Computed values

r2SCAN run on Ir2S3 [#60], 4f core orbital of iridium, reference: iridium, in space group 225 finished: core-level binding energy referenced to the VBM = 60.85 eV, core-level ΔEb = 0.05 eV, ΔBE (initial-state contribution) = -0.65 eV, final-state relaxation component of ΔBE = 0.71 eV
r2SCAN run on triclinic CuWO4, 1s core orbital of oxygen, reference: IrO2, in space group 136 finished: core-level binding energy referenced to the VBM = 528.83 eV, core-level ΔEb = -1.17 eV, ΔBE (initial-state contribution) = -2.23 eV, final-state relaxation component of ΔBE = 1.07 eV
r2SCAN run on AgPS3 [#12], 2p core orbital of phosphorus, reference: CoP, in space group 62 finished: core-level binding energy referenced to the VBM = 131.42 eV, core-level ΔEb = 1.92 eV, ΔBE (initial-state contribution) = 0.93 eV, final-state relaxation component of ΔBE = 0.99 eV
HSE06 run on Cu2MgO4 [#88], 2p3/2 core orbital of magnesium finished: core-level binding energy referenced to the VBM = 47.00 eV
HSE06 run on GeSi7O16 [P3121], Ge 3d5/2 core level finished: core-level binding energy referenced to the VBM = 28.61 eV
r2SCAN run on Ga2Te3 [Cc], Te 3d core level, reference: NiTe2, in space group 164 finished: core-level binding energy referenced to the VBM = 572.68 eV, core-level ΔEb = 0.06 eV, ΔBE (initial-state contribution) = -0.77 eV, final-state relaxation component of ΔBE = 0.83 eV
r2SCAN run on Ba4MnRuO8 [#65], 3d core orbital of barium, reference: barium, in space group 229 finished: core-level binding energy referenced to the VBM = 779.25 eV, core-level ΔEb = -1.25 eV, ΔBE (initial-state contribution) = -2.83 eV, final-state relaxation component of ΔBE = 1.58 eV
HSE06 run on ziesite (Cu2V2O7), 1s core orbital of oxygen finished: core-level binding energy referenced to the VBM = 526.82 eV
HSE06 run on Hf3GeO8 [I-42m], Hf 4f7/2 core level finished: core-level binding energy referenced to the VBM = 13.69 eV
HSE06 run on orthorhombic Sb2Se3 [#62], 3d5/2 core orbital of selenium finished: core-level binding energy referenced to the VBM = 52.54 eV
HSE06 run on Ga7AlAs8 [F-43m], Al 2p3/2 core level finished: core-level binding energy referenced to the VBM = 72.87 eV
r2SCAN run on FeSi-type RuGe, 3d core orbital of germanium, reference: germanium, in space group 227 finished: core-level binding energy referenced to the VBM = 29.06 eV, core-level ΔEb = -0.30 eV, ΔBE (initial-state contribution) = -0.06 eV, final-state relaxation component of ΔBE = -0.24 eV
HSE06 run on CaNb2O6 [Pbcn], Ca 2p3/2 core level finished: core-level binding energy referenced to the VBM = 342.24 eV
HSE06 run on Ba4In6O13 [Iba2], In 3d5/2 core level finished: core-level binding energy referenced to the VBM = 440.53 eV
HSE06 run on Li3NbO4 [#217], 1s core orbital of oxygen finished: core-level binding energy referenced to the VBM = 526.33 eV
HSE06 run on HfTiO4 [P-1], Ti 2p3/2 core level finished: core-level binding energy referenced to the VBM = 455.13 eV
HSE06 run on MnSiO3 [P21/c], O 1s core level finished: core-level binding energy referenced to the VBM = 529.12 eV
r2SCAN run on BaZnO2 [#152], 3d core orbital of barium, reference: barium, in space group 229 finished: core-level binding energy referenced to the VBM = 778.36 eV, core-level ΔEb = -2.14 eV, ΔBE (initial-state contribution) = -3.96 eV, final-state relaxation component of ΔBE = 1.82 eV
r2SCAN run on Na4PuO4(OH)3·2H2O [#2], 1s core orbital of sodium, reference: sodium, in space group 229 finished: core-level binding energy referenced to the VBM = 1069.83 eV, core-level ΔEb = -1.97 eV, ΔBE (initial-state contribution) = -4.64 eV, final-state relaxation component of ΔBE = 2.67 eV
HSE06 run on thortveitite-type In2Ge2O7, 3d5/2 core orbital of germanium finished: core-level binding energy referenced to the VBM = 28.03 eV
HSE06 run on YCuO3 [#57], 2p3/2 core orbital of copper finished: core-level binding energy referenced to the VBM = 930.80 eV
r2SCAN run on NaBeSb [#194], 3d core orbital of antimony, reference: antimony, in space group 166 finished: core-level binding energy referenced to the VBM = 527.18 eV, core-level ΔEb = -1.02 eV, ΔBE (initial-state contribution) = -1.72 eV, final-state relaxation component of ΔBE = 0.69 eV
HSE06 run on YPS4 [#142], 2p3/2 core orbital of phosphorus finished: core-level binding energy referenced to the VBM = 130.46 eV
r2SCAN run on Ag3PSe4 [#31], 3d core orbital of silver, reference: silver, in space group 225 finished: core-level binding energy referenced to the VBM = 367.78 eV, core-level ΔEb = -0.52 eV, ΔBE (initial-state contribution) = -1.29 eV, final-state relaxation component of ΔBE = 0.77 eV